DFT (PBEsol) gives Ba2Au4Sn3Sb (C222) a density of states within about 0.4 eV of the Fermi level of 0.451 states/eV per atom.
HSE06 hybrid DFT predicts that the (100) surface plane of Ni2AgSn (Ama2) (6.6 Å thick layer) has a density of states within about 0.2 eV of the Fermi level of 0.371 states/eV per atom.
LDA (VWN) gives the (110) surface plane of MnCoPtAl (F-43m) (8.4 Å thick layer) a net moment of 1.17 μB per atom.
r2SCAN meta-GGA predicts that the (110) surface plane of Ir3Ni (Pmmm) (4.4 Å thick layer) has a density of states within about 0.2 eV of the Fermi level of 1.477 states/eV per atom.